Simulation summary

1. interstitial O2 in amorphous In-Ga-O (In:Ga = 1:2), at a site beside a void where it rests at charge 0 as a triplet O2 molecule, with O bonded to no metal, and O bonded to no metal: HSE06 hybrid DFT (remark: a learned potential made the glass; not checked against measurements, and a related check on crystals missed; one site in one model; includes a lasting rearrangement of the glass) effective electron correlation energy (U) -0.01 eV
2. decomposition of adsorbed RuO(CH2CHCHCH2) to adsorbed RuO and adsorbed CH2CHCHCH2 on the Ru(0001) surface: optB88-vdW//rev-vdW-DF2 (remark: this method puts whole depositions too far uphill) Δ_rE for separately adsorbed species 0.17 eV
3. La2O3 (0001) facet (hexagonal phase, hydroxylated with OH, rearranged) with Cl in place of OH at an areal density of 0.8 nm⁻², reaction OH(surface) + HCl(g) → Cl(surface) + H2O(g), 1.20 nm² cell: HSE06//r2SCAN+rVV10 (remark: not checked against measurements) coverage-averaged reaction energy, 0 → this coverage -1.39 eV
4. CHCCHC(a) → CCHCC(a) + H(a) on the Co(0001) facet: harmonic transition-state theory on rev-vdW-DF2 (remark: this method missed its lab check on barriers) log10 of the rate constant of the forward reaction in s⁻¹ at 200 °C 2.4, log10 of the rate constant of the forward reaction in s⁻¹ at 300 °C 4.4, log10 of the rate constant of the forward reaction in s⁻¹ at 400 °C 5.8, log10 of the reverse rate coefficient in s⁻¹ per surface site at 300 °C, for unit coverages of the reacting species 6.7
5. amorphous SiO2 with 4.1 OH per nm², reaction [C5H13O2Si]* + Mo(CO)6 → [C5H13O2Si]Mo(CO)5* + CO at a full inhibitor layer of trimethoxy(propyl)silane (bound by Si(nPr)(OMe)3 + H* → SiC5H13O2* + CH4O; 2.8 per nm²), less one molecule per cell,, 1.45 nm² cell, gas at 10 Pa: transition-state theory on rev-vdW-DF2//r2SCAN+rVV10 (remark: not checked against measurements; one patch of a glass that a learned potential made; the slab has a lower form; with estimated vibrations) log10 of the first-order rate constant for reaction of the adsorbed species, in s⁻¹, at 250 °C -3.1
6. NH2 adsorbed on Ir(111) precovered with 7.8 O per nm², 1.03 nm² cell: rev-vdW-DF2 minimum adsorbate–surface N–Ir distance 2.09 Å, maximum N–H bond distance in the adsorbate 1.03 Å
7. gas-phase reaction Al(CH3)Cl2 → AlCl + CH3Cl: transition-state theory on PBE0-D3(BJ) with Lindemann falloff (remark: the same calculation in ωB97M-V missed its lab check on main-group rates) log10 of the first-order rate constant in s⁻¹ at 300 °C under 100 Pa of N2 -24.2
8. F occupying the oxygen site in amorphous 10:1:1 In-Ga-Zn oxide, at an O site originally bonded to In at 2.01 Å, In at 2.12 Å, In at 2.14 Å, Fermi level at the conduction band minimum, against ½F2 and ½O2: HISS (remark: a learned potential made the glass; not checked against measurements; one site in one model) formation energy in charge state +1 -1.00 eV, formation energy in charge state -1 0.05 eV
9. SiHCl_ads → SiCl_ads + H_ads on silicon-terminated CoSi2(111): optB88-vdW//rev-vdW-DF2 (remark: not checked against measurements) Δ_rE for separately adsorbed species 0.04 eV
10. amorphous indium-gallium oxide (2:1 In:Ga), In atom (bonded to 5 O and 1 H; to 6 O without the defect; 2.11 Å from the defect) at an O vacancy holding one H (charge +1; as H on metal; the missing O was bonded to 2 In and 1 Ga; nearest metals In at 2.0 Å, In at 2.1 Å, Ga at 2.8 Å, In at 3.1 Å and Ga at 3.2 Å): r2SCAN meta-GGA (remark: such values missed their lab check, which had only other elements; a learned potential made the glass; includes a lasting rearrangement of the glass) quadrupole coupling constant C_Q of ¹¹⁵In 206 MHz, asymmetry parameter of the nuclear quadrupole interaction 0.34
11. wurtzite GaN, Nb_Ga defect, charge +2: DFT (PBEsol) (remark: from a small supercell, whose images affect the defect strongly) smallest eigenvalue of the on-site force-constant matrix of Nb 30.9 eV/Å², middle eigenvalue of the on-site force-constant matrix of Nb 34.9 eV/Å², largest eigenvalue of the on-site force-constant matrix of Nb 34.9 eV/Å²
12. C-doped InAs (F-43m, 6.25% of As sites substituted, 1.1×10²¹ cm⁻³), periodic array of neutral dopants, at the undoped r2SCAN+rVV10 lattice, no spin-orbit coupling: TASK on r2SCAN geometries (remark: the same calculation in HSE06 missed its lab check) theoretical shift in band-gap energy when the undoped host is given as many holes, balanced by a uniform negative background charge 0.024 eV, optical gap widening in a charged cell of the undoped host with as many holes and a uniform negative background 0.596 eV, m*_h,opt of the undoped host at matched carrier density with jellium compensation 0.490 m_0, unscreened intraband plasma energy ħω_p of the undoped host cell charged with an equal number of holes in jellium 1.77 eV
13. isolated He⁰–Si⁰ atom pair, lowest electronic state found, head-on collision, by centre-of-mass energy: scalar-relativistic r2SCAN (remark: not checked against measurements) minimum interatomic separation R_min in a collision at 1 eV 1.537 Å, minimum interatomic separation R_min in a collision at 3 eV 1.239 Å, minimum interatomic separation R_min in a collision at 10 eV 0.972 Å, minimum interatomic separation R_min in a collision at 30 eV 0.753 Å, minimum interatomic separation R_min in a collision at 100 eV 0.522 Å, minimum interatomic separation R_min in a collision at 300 eV 0.3162 Å
14. non-crystalline HfO2 with 6.7 surface OH groups per square nanometer, reaction [C2H5O]* + HfI4 → I* + [C2H5O]HfI3 at a full inhibitor layer of ethanol (bound by EtOH + OH* → C2H5O* + H2O; 5.9 per nm²), less one molecule per cell,, 1.19 nm² cell, gas at 10 Pa: transition-state theory on ωB97M-V//r2SCAN+rVV10 (remark: not checked against measurements; a lower path may exist; from a constrained structure, not a true saddle; in the adsorbed product the ligand only bridges to the surface; one patch of a glass that a learned potential made; the top may be a constrained point on the way into the layer; with estimated vibrations) log10 of the net rate per site in s⁻¹ at 150 °C, for this reaction in the absence of competing ones 0.7, log10 of the net rate per site in s⁻¹ at 250 °C, for this reaction in the absence of competing ones 0.1, log10 of the net rate per site in s⁻¹ at 350 °C, for this reaction in the absence of competing ones -0.2
15. breakup of surface-bound TiNCl2 into surface-bound TiCl2 and N fragments on (100)-oriented, N/Ti-terminated TiN: optB88-vdW//rev-vdW-DF2 (remark: this method puts whole depositions too far uphill) Δ_rE for separately adsorbed species 2.76 eV
16. Cl-covered Si(100) at 8.5 Cl atoms/nm², starting from the clean p(2×2) buckled-dimer surface, 1.18 nm² cell: r2SCAN+rVV10 (remark: a rebuilt layer, which a real surface needn't reach) mean QTAIM (Bader) atomic charge of added Cl bonded to 1 Si -0.76 e, mean Cl-Si bond length for added Cl bonded to 1 Si 2.053 Å